transition-state theory on optB88-vdW//r2SCAN+rVV10 predicts that the reaction MoO2Cl2 → MoO2Cl* + Cl* at a full inhibitor layer of bis(dimethylamino)dimethylsilane (bound by SiMe2(NMe2)2 → SiC4H12N* + C2H6N*; 1.3 per nm²), less one molecule per cell, on distorted bare cubic TaN(100) surface (10 Pa gas pressure, 1.54 nm² cell) (remark: not checked against measurements; its electronic state is in doubt; other bonds change too; the ideal slab's distortion is peculiar to this cell; with estimated vibrations) has a log10 of the net rate per site in s⁻¹, ignoring competing reactions (250 °C) of 4.2, a log10 of the net rate per site in s⁻¹, ignoring competing reactions (400 °C) of 4.0 and a log10 of the net rate per site in s⁻¹, ignoring competing reactions (550 °C) of 3.6.
ωB97M-V//r2SCAN+rVV10 gives the reaction O-H* + Ru(EtCp)2 → O-Ru(EtCp)* + EtCpH (Ru(EtCp)2 = bis(ethylcyclopentadienyl)ruthenium) at a full inhibitor layer of (tert-butyl)(dimethylamino)dimethylsilane (bound by SiMe2(tBu)(NMe2) + H* → SiC6H15* + C2H7N; 2.1 per nm²) on amorphous SiO2 with 4.1×10¹⁴ OH/cm² (cell footprint 1.45 nm²) (remark: not checked against measurements; an unconfirmed saddle; one patch of a glass that a learned potential made; the slab has a lower form) a transition-state energy (relative to the separated reactants) of 1.54 eV and an activation barrier (from the adsorbed state) of 2.49 eV.
transition-state theory on rev-vdW-DF2//r2SCAN+rVV10 gives the reaction Hf(NMe2)4 → C8H23HfN4* + H* (by C-H scission, on the surface's metal atoms; Hf(NMe2)4 = tetrakis(dimethylamido)hafnium) at a full inhibitor layer of aniline (bound by aniline → C6H6N* + ½ H2; 4.0 per nm²), less one molecule per cell, on ruthenium (0001) surface with an ordered (2×2) oxygen adlayer in hcp hollows at 1/4 monolayer coverage (10 Pa gas pressure, 1.76 nm² cell) (remark: not checked against measurements; with estimated vibrations) a Arrhenius activation energy of the reaction from the adsorbed state (250 °C) of 0.86 eV, a log10 of the rate constant of the reaction from the adsorbed state in s⁻¹ (250 °C) of 1.5, a log10 of the reverse rate constant in s⁻¹ (250 °C) of 12.6 and a log10 of the reaction probability per collision (250 °C) of -10.1.
transition-state theory on optB88-vdW//r2SCAN+rVV10 predicts that (cyclopentadienyl)indium adsorbed on a full inhibitor layer of aniline (bound by aniline → C6H6N* + ½ H2; 2.6 per nm²), less one molecule per cell, on bare molybdenum(110) (10 Pa gas pressure, 1.54 nm² cell) (remark: not checked against measurements; with estimated vibrations) has a log10 of the equilibrium fractional coverage by the intact molecule, ignoring reactions (250 °C) of 0.0.
r2SCAN+rVV10 gives pentakis(dimethylamido)tantalum adsorbed on a full inhibitor layer of butanethiol (bound by BuSH → C4H9S* + ½ H2; 6.1 per nm²), less one molecule per cell, on bare W(110) (1.48 nm² cell) (remark: not checked against measurements; the reference layer relaxed to a lower form) a molecular adsorption energy (negative if bound) of -0.67 eV.
r2SCAN+rVV10 gives tetrakis(dimethylamido)zirconium adsorbed on a full inhibitor layer of butanethiol (bound by BuSH + OH* → C4H9S* + H2O; 3.0 per nm²), less one molecule per cell, on hydroxylated monoclinic ZrO2 (-111) surface with a bridging OH density of 4.5 nm⁻² (cell footprint 1.33 nm²) (remark: not checked against measurements; it binds more strongly between the inhibitors) a molecular adsorption energy (negative if bound) of -1.59 eV.
r2SCAN+rVV10 predicts that the reaction C12H28NSi* + H2 → SiMe2(nOct)(NMe2) + H* at a full inhibitor layer of (dimethylamino)dimethyl(octyl)silane (bound by SiMe2(nOct)(NMe2) → SiC12H28N* + ½ H2; 1.1 per nm²) on bare TiN(100) surface (cell footprint 1.78 nm²) (remark: crowded by its periodic images; the reference surface relaxed to a lower form) has a H-C distance at the transition state (a bond that the reaction forms) of 1.59 Å, a H-H distance at the transition state (a bond that the reaction breaks) of 0.95 Å, a C-Ti distance at the transition state (a bond that the reaction breaks) of 2.51 Å, a N-Ti distance at the transition state (a bond that the reaction breaks) of 2.45 Å, a lower bound on the transition state's imaginary frequency of 967 cm-1 and a zero-point correction to the transition-state energy (relative to the separated reactants) of 0.12 eV.
transition-state theory on HSE06-D3(BJ)//r2SCAN+rVV10 predicts that the reaction N-H* + Hf(NMe2)4 → N-Hf(NMe2)3* + HNMe2 (Hf(NMe2)4 = tetrakis(dimethylamido)hafnium) at a full inhibitor layer of (3-aminopropyl)triethoxysilane (bound by APTES → SiC9H22NO3* + H*; 1.7 per nm²) on amorphous Si3N4 with 4.3 NH2 and 4.3 NH per nm² (1.16 nm² cell, gas at 10 Pa) (remark: not checked against measurements; an unconfirmed saddle; its edge-sharing tetrahedra may be unusually reactive; one patch of a glass that a learned potential made; the reference layer relaxed to a lower form; the slab has a lower form; with estimated vibrations) has a log10 of the rate constant of the reaction from the adsorbed state in s⁻¹ (250 °C) of 5.0.
transition-state theory on r2SCAN+rVV10 gives (1,3-cyclohexadiene)(methylcyclopentadienyl)iridium adsorbed on bare Cu(111) (0.88 nm² cell) a Arrhenius activation energy of molecular desorption (250 °C) of 0.83 eV, a log10 of the prefactor of molecular desorption in s⁻¹ (250 °C) of 17.2, a log10 of the rate constant of molecular desorption in s⁻¹ (150 °C) of 7.3, a log10 of the rate constant of molecular desorption in s⁻¹ (250 °C) of 9.2, a log10 of the rate constant of molecular desorption in s⁻¹ (350 °C) of 10.5 and a log10 of the rate constant of molecular desorption in s⁻¹ (450 °C) of 11.4.
transition-state theory on r2SCAN+rVV10 predicts that tetrakis(dimethylamido)hafnium adsorbed on bare rhodium(111) (10 Pa gas pressure, 0.99 nm² cell) (remark: crowded by its periodic images; r2SCAN+rVV10's magnetism here may be an artefact) has a log10 of the equilibrium fractional coverage by the intact molecule, ignoring reactions (250 °C) of 0.0.
r2SCAN+rVV10 gives the reaction Ru(EtCp)2 → C14H17Ru* + H* (by C-H scission; Ru(EtCp)2 = bis(ethylcyclopentadienyl)ruthenium) at a full inhibitor layer of (dimethylamino)trimethylsilane (bound by SiMe3(NMe2) → SiC4H12N* + CH3*; 1.1 per nm²) on bare W-terminated (0001) WC (cell footprint 0.88 nm²) (remark: not checked against measurements; an unconfirmed saddle; crowded by its periodic images) an activation barrier (from the adsorbed state) of 0.84 eV.
transition-state theory on HSE06-D3(BJ)//r2SCAN+rVV10 predicts that Si3H8 adsorbed on amorphous HfO2 with 6.7×10¹⁴ OH/cm² (cell footprint 1.19 nm²) (remark: not checked against measurements; one patch of a glass that a learned potential made) has a Arrhenius activation energy of molecular desorption (250 °C) of 0.93 eV, a log10 of the rate constant of molecular desorption in s⁻¹ (150 °C) of 6.0, a log10 of the rate constant of molecular desorption in s⁻¹ (250 °C) of 8.1, a log10 of the rate constant of molecular desorption in s⁻¹ (350 °C) of 9.5 and a log10 of the rate constant of molecular desorption in s⁻¹ (450 °C) of 10.5.